## (10-10) Al4CoRh2Ir surface [No. 166], film thickness 6.0 Å
DFT-LDA results
density of states within about 0.2 eV of the Fermi level: 0.587 states/eV per atom
spin polarisation near the Fermi level: -13.44 %
largest spin moment on one atom: 0.620 μB

## (101) Al2BaGe2 surface [No. 139], film thickness 4.0 Å
DFT-LDA results
density of states within about 0.2 eV of the Fermi level: 0.220 states/eV per atom

## RuB [Immm], (010) surface, 12.3 Å film
DFT-LDA results
density of states within about 0.2 eV of the Fermi level: 0.513 states/eV per atom

## (110) CuPdHf surface [No. 107], film thickness 14.3 Å
GGA-PBEsol results
remark: doubtful
density of states within about 0.2 eV of the Fermi level: 0.459 states/eV per atom

## (110) Mo3V surface [No. 225], film thickness 4.4 Å
HSE results
density of states within about 0.2 eV of the Fermi level: 0.870 states/eV per atom

## (001) Zn2La3 surface [No. 139], film thickness 9.5 Å
r²SCAN+SOC results
density of states within about 0.2 eV of the Fermi level: 0.936 states/eV per atom

## In2Au4Sb [No. 166]
HSE12 results
density of states within about 0.2 eV of the Fermi level: 0.345 states/eV per atom

## CoNiCu2 [R3m], (11-20) surface, 5.0 Å film
GGA-PBEsol results
density of states within about 0.2 eV of the Fermi level: 0.999 states/eV per atom
spin polarisation near the Fermi level: -61.19 %
largest spin moment on one atom: 1.881 μB